Simulation summary

Within DD-r²SCAN + one-dimensional multiphonon theory with HSE06 coupling, N in an interstitial position in alpha-quartz silica (P3221, no. 154) (overall spin moment 1 μB when the defect charge is -2, 0 μB when it is -3, metastable arrangement when it is -2) (remark: one charge is never the lowest (negative U); an unsure charge correction; one vibration describes it poorly; the repulsion is overstated; such values missed their lab check badly, and real capture can be far faster) is found to have a direct multiphonon capture cross-section at 300 K (electron capture at charge -2) of 9.2e-24 cm².